Relaxed structures from a DFT study of W on Sc's site in ScAl7N8 (Cm)

They can include metastable forms and reference structures, such as a clean host or a free molecule. Learned potentials proposed many of the starting structures, and made any amorphous part.

A periodic cell (Al28N32Sc3W, charge -5), relaxed in r2SCAN with forces of up to 0.36 eV/Å left:
64
Lattice="-5.0116 6.3218 5.4805 5.0116 6.3218 -5.4805 -5.0257 6.3218 -5.484" pbc="T T T"
Al -0.027 11.102 -8.276
N -0.614 9.521 -7.459
Al -2.482 9.522 -7.369
Al -2.466 12.644 -7.274
N -0.539 12.644 -7.215
Al -0.348 6.322 -5.467
N 1.653 6.322 -5.461
Al -4.892 9.127 -5.516
N 1.957 9.449 -5.523
N -2.811 9.628 -5.501
N -2.82 15.66 -5.501
Al -4.891 16.159 -5.517
Sc -0.138 9.55 -5.445
N -2.958 12.644 -5.444
Al 2.394 7.836 -4.572
Al -2.555 7.95 -4.621
N -5.552 10.848 -4.607
N -5.553 14.439 -4.607
N -5.825 7.851 -4.463
Al -2.4 11.135 -4.474
Al -2.402 14.154 -4.475
N -5.821 17.435 -4.462
N -0.611 7.892 -4.428
N -0.519 11.214 -4.334
Al -5.04 7.863 -2.797
Al -5.046 11.003 -2.817
Al -5.047 14.285 -2.817
N -3.115 4.727 -2.728
Al -0.017 4.722 -2.695
N 1.878 4.785 -2.693
N -3.115 7.919 -2.725
Al -0.016 7.922 -2.695
N 1.878 7.859 -2.694
N -3.159 11.038 -2.744
N -3.16 14.251 -2.744
Al 0.108 11.211 -2.407
N -5.627 9.445 -1.978
N -5.588 12.644 -2.001
Al -2.524 6.322 -1.875
N -0.647 6.322 -1.925
Al -7.495 9.445 -1.888
Al -7.578 12.644 -1.923
Al -2.481 3.137 -1.833
N -0.583 3.159 -1.815
Al -2.48 9.508 -1.832
N -0.583 9.487 -1.815
Al -2.716 12.645 -1.766
N -0.931 12.646 -1.797
W -9.52 12.643 -0.059
N -2.967 6.322 0.002
Sc -0.018 6.322 0.02
Sc -5.146 9.417 0.034
N -3.052 9.518 -0.041
N -7.415 12.644 -0.038
Al -4.924 6.323 0.139
Al -2.414 4.635 0.869
Al -2.413 8.009 0.869
Al -7.568 11.016 0.858
Al -2.614 11.132 0.91
N -5.533 7.755 1.145
N -5.626 11.073 1.052
N -2.977 4.666 2.64
N -2.977 7.978 2.641
Al -4.903 7.758 3.073

A periodic cell (Al28N32Sc3W, charge -5, atomic moments summing to 1.2 μB), relaxed in r2SCAN with forces of up to 0.23 eV/Å left:
64
Lattice="-5.0116 6.3218 5.4805 5.0116 6.3218 -5.4805 -5.0257 6.3218 -5.484" pbc="T T T"
Al 0.033 11.157 -8.32
N -0.596 9.558 -7.467
Al -2.467 9.532 -7.371
Al -2.441 12.656 -7.283
N -0.523 12.653 -7.225
Al -0.319 6.331 -5.485
N 1.685 6.33 -5.462
Al -4.901 9.171 -5.532
N 1.976 9.457 -5.524
N -2.873 9.592 -5.487
Sc -0.102 9.557 -5.464
Sc -5.022 12.644 -5.467
N -2.938 12.66 -5.452
N -2.901 15.737 -5.482
Al -4.918 16.092 -5.527
Al -2.53 7.921 -4.565
Al 2.418 7.852 -4.572
N -5.545 10.857 -4.617
N -5.548 14.431 -4.616
N -5.805 7.885 -4.49
Al -2.404 11.131 -4.482
Al -2.407 14.189 -4.482
N -5.775 17.414 -4.499
N -0.596 7.899 -4.441
N -0.519 11.216 -4.358
Al -4.98 7.826 -2.846
Al -5.045 10.999 -2.82
N -3.156 11.043 -2.751
Al -5.044 14.303 -2.818
N -3.156 14.269 -2.751
N -3.059 4.721 -2.692
Al 0.01 4.735 -2.703
N 1.904 4.799 -2.702
N -3.058 7.947 -2.689
Al 0.002 7.93 -2.705
N 1.894 7.868 -2.694
Al 0.124 11.239 -2.426
N -5.611 9.425 -1.98
N -5.559 12.652 -2.012
Al -2.497 6.334 -1.859
N -0.621 6.332 -1.926
Al -7.483 9.456 -1.888
Al -7.58 12.653 -1.93
Al -2.452 3.134 -1.827
N -0.557 3.169 -1.826
Al -2.45 9.533 -1.833
N -0.553 9.503 -1.827
Al -2.716 12.656 -1.783
N -0.94 12.655 -1.824
N -7.387 12.643 -0.056
W -9.481 12.665 -0.091
N -2.966 6.33 0.006
Sc -5.093 9.432 0.016
N -3.019 9.53 -0.044
Al -4.929 6.335 0.12
Al -2.403 4.645 0.866
Al -2.403 8.01 0.865
Al -7.518 11.063 0.93
Al -2.573 11.136 0.904
N -5.596 11.083 1.041
N -5.533 7.781 1.119
N -2.954 4.66 2.629
N -2.95 8.004 2.627
Al -4.884 7.756 3.067

A periodic cell (Al28N32Sc3W, charge -4, atomic moments summing to 0.5 μB), relaxed in r2SCAN with forces of up to 0.15 eV/Å left:
64
Lattice="-5.0116 6.3218 5.4805 5.0116 6.3218 -5.4805 -5.0257 6.3218 -5.484" pbc="T T T"
Al -0.017 11.11 -8.288
N -0.631 9.522 -7.453
Al -2.502 9.514 -7.359
Al -2.503 15.775 -7.358
Al -2.465 12.645 -7.284
N -0.542 12.644 -7.233
Al -0.307 6.322 -5.469
N 1.691 6.322 -5.463
Al -4.926 9.21 -5.496
N 1.973 9.449 -5.511
Sc -0.102 9.539 -5.46
N -2.912 9.595 -5.486
N -2.967 12.646 -5.455
N -2.92 15.699 -5.484
Al -4.931 16.067 -5.495
Al 2.433 7.839 -4.571
Al -2.537 7.952 -4.566
N -5.576 10.869 -4.585
N -5.577 14.413 -4.585
N -5.78 7.874 -4.489
Al -2.431 11.124 -4.488
Al -2.432 14.167 -4.487
N -5.773 17.413 -4.492
N -0.617 7.89 -4.437
N -0.55 11.199 -4.37
Al -5.028 7.856 -2.809
Al -5.04 11.005 -2.8
Al -5.039 14.281 -2.799
N -3.103 4.713 -2.704
Al -0.006 4.729 -2.701
N 1.889 4.782 -2.703
N -3.103 7.933 -2.702
Al -0.007 7.915 -2.702
N 1.887 7.864 -2.701
N -3.149 11.042 -2.736
N -3.149 14.247 -2.735
Al 0.072 11.187 -2.481
N -5.643 9.444 -1.97
N -5.585 12.644 -1.98
Al -2.528 6.323 -1.863
N -0.648 6.322 -1.928
Al -7.548 12.645 -1.94
Al -2.472 3.133 -1.821
N -0.567 3.156 -1.812
Al -2.472 9.513 -1.822
N -0.566 9.49 -1.812
Al -2.667 12.644 -1.769
N -0.868 12.643 -1.812
W -9.437 12.648 -0.051
N -2.992 6.322 0.008
Sc -0.024 6.32 0.016
Sc -5.108 9.428 0.021
N -3.034 9.518 -0.031
N -7.434 12.641 -0.034
Al -4.952 6.323 0.112
Al -2.434 4.651 0.879
Al -2.434 7.991 0.879
Al -7.542 11.015 0.918
Al -2.574 11.128 0.908
N -5.625 11.075 1.044
N -5.562 7.77 1.111
N -3.015 4.68 2.653
N -3.014 7.965 2.652
Al -4.937 7.78 3.005

A periodic cell (Al28N32Sc3W, charge -4, atomic moments summing to 2 μB), relaxed in r2SCAN with forces of up to 0.15 eV/Å left:
64
Lattice="-5.0116 6.3218 5.4805 5.0116 6.3218 -5.4805 -5.0257 6.3218 -5.484" pbc="T T T"
Al 0.001 11.129 -8.302
N -0.609 9.537 -7.453
Al -2.481 9.527 -7.366
Al -2.46 12.654 -7.28
N -0.543 12.646 -7.234
Al -0.303 6.319 -5.472
Al -4.921 9.191 -5.525
Sc -0.088 9.534 -5.47
N 1.983 9.454 -5.506
N -2.919 9.572 -5.482
N -2.96 12.659 -5.452
N -2.974 15.76 -5.46
Al -4.972 15.983 -5.49
N 1.718 6.32 -5.448
Al -2.521 7.919 -4.563
Al 2.434 7.851 -4.553
N -5.576 10.858 -4.582
N -5.565 14.373 -4.591
N -5.783 7.903 -4.464
Al -2.444 11.118 -4.495
Al -2.437 14.191 -4.477
N -5.749 17.355 -4.5
N -0.601 7.886 -4.442
N -0.559 11.197 -4.396
Al -5.019 7.847 -2.805
Al -5.06 11.001 -2.791
Al -5.051 14.276 -2.794
N -3.095 4.719 -2.705
Al 0.003 4.732 -2.7
N 1.899 4.797 -2.7
N -3.096 7.931 -2.711
Al -0.006 7.908 -2.704
N 1.884 7.874 -2.684
N -3.166 11.033 -2.746
N -3.155 14.253 -2.727
Al 0.057 11.174 -2.555
N -5.574 12.644 -1.967
Al -2.527 6.324 -1.858
N -0.65 6.323 -1.928
N -5.645 9.433 -1.945
Al -7.516 9.466 -1.863
Al -7.597 12.692 -1.893
Al -2.467 3.139 -1.821
N -0.572 3.168 -1.823
Al -2.472 9.513 -1.841
N -0.561 9.491 -1.821
Al -2.709 12.634 -1.776
N -0.91 12.601 -1.819
W -9.58 12.704 -0.152
N -2.999 6.319 0.01
Sc -0.015 6.292 0.012
Sc -5.074 9.424 0.033
N -3.009 9.514 -0.047
N -7.452 12.629 -0.01
Al -4.961 6.331 0.105
Al -2.428 4.653 0.898
Al -2.417 7.987 0.87
Al -2.552 11.114 0.914
Al -7.507 11.056 0.952
N -5.597 11.076 1.042
N -5.561 7.774 1.122
N -2.968 8.009 2.623
N -3.022 4.688 2.674
Al -4.887 7.766 3.043

A periodic cell (Al28N32Sc3W, charge -3), relaxed in r2SCAN with forces of up to 0.19 eV/Å left:
64
Lattice="-5.0116 6.3218 5.4805 5.0116 6.3218 -5.4805 -5.0257 6.3218 -5.484" pbc="T T T"
Al 0.014 11.129 -8.31
N -0.628 9.53 -7.461
Al -2.503 9.517 -7.357
Al -2.447 12.654 -7.3
N -0.53 12.653 -7.259
Al -0.244 6.331 -5.477
N 1.748 6.332 -5.474
Al -4.962 9.304 -5.481
Sc -0.057 9.535 -5.486
N 2.009 9.458 -5.5
N -2.978 9.566 -5.48
N -2.96 12.656 -5.472
N -2.986 15.748 -5.478
Al -4.969 15.99 -5.479
Al 2.486 7.849 -4.575
N -5.586 10.907 -4.565
N -5.587 14.394 -4.565
N -5.718 7.896 -4.526
N -0.604 7.894 -4.452
Al -2.505 7.97 -4.505
Al -2.447 11.12 -4.51
Al -2.447 14.191 -4.509
N -5.708 17.412 -4.532
N -0.566 11.194 -4.422
Al -4.998 7.856 -2.829
Al -5.01 11.02 -2.789
Al -5.009 14.286 -2.789
N -3.075 4.704 -2.672
Al 0.019 4.745 -2.714
N 1.914 4.787 -2.716
Al 0.017 7.918 -2.715
N 1.911 7.878 -2.715
N -3.075 7.961 -2.669
N -3.114 11.059 -2.734
N -3.114 14.249 -2.733
Al 0.044 11.165 -2.582
N -5.641 9.455 -1.977
Al -7.497 12.655 -1.974
N -5.56 12.653 -1.97
Al -2.516 6.332 -1.854
N -0.634 6.331 -1.936
Al -7.517 9.469 -1.875
Al -2.447 3.135 -1.81
N -0.537 3.161 -1.816
Al -2.446 9.53 -1.811
N -0.536 9.503 -1.816
Al -2.583 12.653 -1.775
N -0.758 12.651 -1.827
N -7.424 12.649 -0.052
N -3.001 6.331 0.011
Sc -0.014 6.329 0.006
Sc -5.061 9.45 -0.004
N -2.996 9.529 -0.019
W -9.314 12.661 -0.029
Al -4.963 6.332 0.072
Al -2.443 4.677 0.889
Al -2.442 7.984 0.888
Al -2.519 11.139 0.904
Al -7.51 11.016 0.977
N -5.612 11.09 1.029
N -5.576 7.794 1.06
N -3.044 4.707 2.666
N -3.042 7.958 2.664
Al -4.964 7.819 2.907

A periodic cell (Al28N32Sc3W, atomic moments summing to 2.4 μB), relaxed in r2SCAN with forces of up to 0.28 eV/Å left:
64
Lattice="-5.0116 6.3218 5.4805 5.0116 6.3218 -5.4805 -5.0257 6.3218 -5.484" pbc="T T T"
Al 0.047 11.071 -8.193
N -0.623 9.499 -7.423
Al -2.502 9.488 -7.321
Al -2.432 12.643 -7.294
N -0.517 12.643 -7.27
Al 0.029 6.322 -5.454
N 2.001 6.321 -5.473
Al -4.957 9.43 -5.464
N -3.013 9.478 -5.463
Sc 0.004 9.47 -5.484
N 2.086 9.461 -5.472
Sc -5.017 12.643 -5.47
N -2.942 12.643 -5.471
N -3.013 15.809 -5.463
Al -4.957 15.857 -5.465
N -2.98 6.321 -5.447
N -0.586 7.802 -4.49
N -5.557 7.912 -4.474
Al -2.477 7.885 -4.52
Al 2.579 7.899 -4.523
N -5.584 10.935 -4.512
Al -2.456 11.072 -4.536
N -0.567 11.142 -4.49
Al -2.456 14.215 -4.536
N -5.584 14.352 -4.512
N -5.557 17.374 -4.474
N -3.065 4.728 -2.704
Al 0.038 4.768 -2.73
N 1.948 4.761 -2.719
Al -4.964 7.894 -2.713
N -3.065 7.915 -2.704
Al 0.038 7.874 -2.73
N 1.948 7.882 -2.719
Al -4.999 11.027 -2.746
N -3.091 11.036 -2.732
Al 0.067 11.041 -2.739
Al -4.999 14.259 -2.746
N -3.091 14.251 -2.732
N -0.7 12.644 -2.053
N -0.608 6.321 -1.922
N -5.635 9.466 -1.942
Al -2.594 12.643 -1.869
Al -2.428 3.158 -1.82
N -0.515 3.172 -1.824
Al -2.489 6.321 -1.832
Al -7.514 9.477 -1.841
Al -2.429 9.484 -1.819
N -0.516 9.47 -1.825
Al -7.48 12.643 -1.808
N -5.539 12.643 -1.827
W -0.039 12.643 -0.235
Al -4.963 6.321 0.048
N -3.004 6.321 0.027
Sc -5.009 9.495 -0.004
N -2.926 9.504 0.009
Al -2.437 4.714 0.938
Al -2.437 7.929 0.938
N -5.579 7.822 0.99
Al -7.489 11.08 0.96
Al -2.433 11.065 0.957
N -5.598 11.163 0.99
N -3.044 4.748 2.748
Al -4.944 7.923 2.742
N -3.044 7.895 2.748

A periodic cell (Al28N32Sc3W, charge -5, net moment 2 μB), relaxed in HSE06 with forces of up to 0.16 eV/Å left:
64
Lattice="-5.0116 6.3218 5.4805 5.0116 6.3218 -5.4805 -5.0257 6.3218 -5.484" pbc="T T T"
Al 0.02 11.139 -8.3
Al -2.467 9.526 -7.362
N -0.593 9.555 -7.446
Al -2.438 12.656 -7.279
N -0.521 12.651 -7.227
Al -0.313 6.328 -5.483
N 1.696 6.329 -5.45
Al -4.894 9.166 -5.546
N 1.978 9.457 -5.53
N -2.868 9.589 -5.476
Sc -0.091 9.56 -5.454
Sc -5.017 12.644 -5.48
N -2.941 12.659 -5.453
N -2.912 15.743 -5.47
Al -4.915 16.089 -5.539
Al -2.517 7.926 -4.568
Al 2.428 7.856 -4.57
N -5.538 10.873 -4.622
N -5.539 14.418 -4.624
N -5.79 7.888 -4.479
N -0.589 7.897 -4.453
Al -2.402 11.134 -4.476
Al -2.409 14.189 -4.481
N -5.749 17.407 -4.49
N -0.517 11.212 -4.36
Al -4.998 7.842 -2.824
Al -5.058 11.003 -2.817
Al -5.056 14.3 -2.816
N -3.166 14.268 -2.751
N -3.072 4.724 -2.715
Al 0.013 4.738 -2.712
N 1.913 4.798 -2.701
N -3.075 7.944 -2.711
Al 0.004 7.925 -2.713
N 1.9 7.87 -2.69
N -3.165 11.044 -2.748
Al 0.141 11.243 -2.4
N -5.611 9.428 -1.957
N -5.565 12.653 -1.985
Al -2.506 6.334 -1.872
N -0.625 6.331 -1.935
Al -7.487 9.464 -1.877
Al -7.601 12.651 -1.92
Al -2.458 3.134 -1.837
N -0.566 3.182 -1.837
Al -2.455 9.533 -1.844
N -0.562 9.489 -1.836
Al -2.73 12.658 -1.779
N -0.956 12.664 -1.818
W -9.536 12.671 -0.131
N -2.966 6.331 -0.008
Sc -5.069 9.43 0.021
N -3.008 9.531 -0.049
N -7.435 12.634 -0.021
Al -4.929 6.334 0.126
Al -2.393 4.647 0.856
Al -2.391 8.006 0.854
Al -7.5 11.05 0.932
Al -2.554 11.135 0.905
N -5.59 11.079 1.03
N -5.535 7.789 1.105
N -2.935 4.654 2.616
N -2.933 8.011 2.613
Al -4.867 7.759 3.079

A periodic cell (Al28N32Sc3W, charge -4, net moment 3 μB), relaxed in HSE06 with forces of up to 0.23 eV/Å left:
64
Lattice="-5.0116 6.3218 5.4805 5.0116 6.3218 -5.4805 -5.0257 6.3218 -5.484" pbc="T T T"
Al 0.008 11.126 -8.3
Al -2.484 9.525 -7.36
N -0.608 9.54 -7.448
Al -2.455 12.656 -7.281
Al -2.515 15.794 -7.334
N -0.541 12.644 -7.233
Al -0.3 6.314 -5.468
Al -4.912 9.184 -5.524
Sc -0.1 9.535 -5.468
N 1.965 9.458 -5.505
N -2.906 9.583 -5.476
N -2.965 12.66 -5.454
N -2.987 15.762 -5.454
Al -4.974 15.963 -5.489
N 1.712 6.32 -5.446
Al -2.531 7.915 -4.566
Al 2.414 7.854 -4.553
N -5.579 10.869 -4.579
N -5.564 14.362 -4.595
N -5.799 7.889 -4.47
N -0.604 7.886 -4.454
Al -2.442 11.125 -4.491
Al -2.441 14.189 -4.479
N -5.72 17.369 -4.515
N -0.556 11.197 -4.391
Al -5.021 7.848 -2.807
Al -5.065 11.004 -2.788
Al -5.057 14.276 -2.79
N -3.089 4.714 -2.708
Al 0.011 4.734 -2.709
N 1.913 4.795 -2.705
N -3.094 7.941 -2.711
Al -0.009 7.907 -2.713
N 1.883 7.877 -2.68
N -3.167 11.039 -2.742
N -3.158 14.252 -2.73
Al 0.055 11.174 -2.556
N -5.586 12.646 -1.953
Al -2.526 6.326 -1.87
N -0.643 6.322 -1.928
N -5.649 9.434 -1.937
Al -7.606 12.686 -1.877
Al -2.467 3.135 -1.817
N -0.571 3.177 -1.824
Al -2.468 9.519 -1.839
N -0.558 9.49 -1.823
Al -2.713 12.64 -1.77
N -0.911 12.606 -1.814
W -9.589 12.716 -0.152
N -2.997 6.319 0
Sc -0.012 6.286 0.007
Sc -5.056 9.423 0.026
N -3 9.516 -0.043
N -7.474 12.604 0.016
Al -4.959 6.332 0.105
Al -2.433 4.655 0.891
Al -2.417 7.979 0.864
Al -2.537 11.123 0.908
Al -7.487 11.035 0.965
N -5.586 11.062 1.031
N -5.564 7.782 1.104
N -2.957 8.005 2.621
N -3.025 4.69 2.67
Al -4.881 7.775 3.036

A periodic cell (Al28N32Sc3W, charge -5, net moment 2 μB), relaxed in DD-RSH-CAM with forces of up to 0.18 eV/Å left:
64
Lattice="-5.0116 6.3218 5.4805 5.0116 6.3218 -5.4805 -5.0257 6.3218 -5.484" pbc="T T T"
Al 0.017 11.133 -8.297
Al -2.466 9.523 -7.36
N -0.594 9.551 -7.442
Al -2.438 12.655 -7.278
N -0.524 12.65 -7.232
Al -0.316 6.328 -5.478
Al -4.899 9.168 -5.547
N 1.983 9.458 -5.532
N -2.868 9.587 -5.473
Sc -0.086 9.558 -5.453
Sc -5.015 12.643 -5.483
N -2.94 12.659 -5.451
N -2.915 15.746 -5.467
Al -4.921 16.085 -5.538
N 1.707 6.329 -5.449
Al -2.515 7.923 -4.57
Al 2.437 7.858 -4.569
N -5.539 10.879 -4.619
N -5.54 14.412 -4.622
N -5.787 7.905 -4.469
N -0.59 7.894 -4.452
Al -2.401 11.132 -4.477
Al -2.409 14.191 -4.482
N -5.745 17.39 -4.482
N -0.518 11.211 -4.366
Al -5.002 7.848 -2.82
Al -5.057 11.005 -2.816
Al -5.055 14.298 -2.815
N -3.166 14.27 -2.751
N -3.077 4.727 -2.719
Al 0.013 4.741 -2.714
N 1.913 4.798 -2.699
N -3.08 7.941 -2.715
Al 0.004 7.923 -2.715
N 1.899 7.87 -2.689
N -3.165 11.043 -2.747
Al 0.141 11.242 -2.4
N -5.612 9.432 -1.952
N -5.568 12.654 -1.98
Al -2.507 6.334 -1.872
N -0.627 6.331 -1.937
Al -7.487 9.467 -1.876
Al -7.606 12.65 -1.911
Al -2.46 3.139 -1.84
N -0.569 3.187 -1.839
Al -2.456 9.528 -1.847
N -0.564 9.486 -1.837
Al -2.723 12.658 -1.781
N -0.954 12.666 -1.84
N -3.001 9.53 -0.051
W -9.551 12.673 -0.14
N -2.969 6.331 -0.011
Sc -5.061 9.432 0.022
N -7.44 12.633 -0.013
Al -4.933 6.334 0.127
Al -2.391 4.647 0.859
Al -2.389 8.006 0.857
Al -7.496 11.052 0.93
Al -2.544 11.132 0.906
N -5.59 11.081 1.031
N -5.537 7.792 1.097
N -2.937 4.652 2.614
N -2.935 8.012 2.611
Al -4.866 7.763 3.078

A periodic cell (Al28N32Sc3W, charge -4, net moment 3 μB), relaxed in DD-RSH-CAM with forces of up to 0.18 eV/Å left:
64
Lattice="-5.0116 6.3218 5.4805 5.0116 6.3218 -5.4805 -5.0257 6.3218 -5.484" pbc="T T T"
Al 0.001 11.117 -8.296
Al -2.48 9.528 -7.365
N -0.606 9.533 -7.446
Al -2.455 12.657 -7.279
Al -2.512 15.791 -7.336
N -0.542 12.643 -7.237
Al -0.299 6.312 -5.465
Al -4.911 9.178 -5.529
Sc -0.102 9.535 -5.468
N 1.965 9.459 -5.508
N -2.898 9.586 -5.479
N -2.963 12.664 -5.451
N -2.997 15.771 -5.454
Al -4.982 15.946 -5.483
N 1.724 6.318 -5.445
Al -2.534 7.909 -4.573
Al 2.422 7.858 -4.551
N -5.577 10.871 -4.58
N -5.561 14.349 -4.594
N -5.801 7.913 -4.457
N -0.605 7.881 -4.452
Al -2.439 11.126 -4.492
Al -2.438 14.197 -4.48
N -5.71 17.347 -4.508
N -0.555 11.198 -4.395
Al -5.026 7.854 -2.804
Al -5.067 11.003 -2.789
Al -5.058 14.271 -2.79
N -3.096 4.721 -2.716
Al 0.01 4.736 -2.709
N 1.911 4.799 -2.707
N -3.098 7.934 -2.715
Al -0.012 7.906 -2.713
N 1.878 7.875 -2.68
N -3.17 11.037 -2.742
N -3.159 14.255 -2.728
Al 0.058 11.18 -2.562
Al -2.529 6.325 -1.865
N -0.648 6.323 -1.933
N -5.647 9.437 -1.928
N -5.587 12.644 -1.946
Al -7.611 12.689 -1.874
Al -2.47 3.143 -1.819
N -0.575 3.181 -1.828
Al -2.467 9.514 -1.847
N -0.557 9.493 -1.824
Al -2.705 12.639 -1.775
N -0.911 12.609 -1.831
W -9.616 12.732 -0.152
N -3.002 6.318 0.004
Sc -0.01 6.281 0.001
Sc -5.042 9.424 0.027
N -2.988 9.514 -0.048
N -7.487 12.596 0.025
Al -4.964 6.335 0.107
Al -2.429 4.652 0.899
Al -2.411 7.978 0.866
Al -2.523 11.118 0.909
Al -7.479 11.037 0.966
N -5.584 11.063 1.034
N -5.563 7.789 1.101
N -2.961 8.013 2.615
N -3.025 4.683 2.673
Al -4.878 7.777 3.042
